Computed values

DFT-PBE run on NbZr₂W₃N₆ (P3m1, trigonal) finished: formation energy from the elements = -0.62 eV/atom
DFT-PBE run on Pb₃Si₂C₃ (Amm2, orthorhombic) finished: formation energy from the elements = 1.04 eV/atom